Simulation summary

Within r2SCAN0, Nb substituting for Ge in α-GeSe [Pnma] (12.5% Nb) (remark: doubtful: the moment doesn't fit the electron count, so bands are partly filled on this k-mesh) is found to have a M_tot per cell of 1.222 μ_B and a max. atomic spin moment ms of 0.988 μ_B.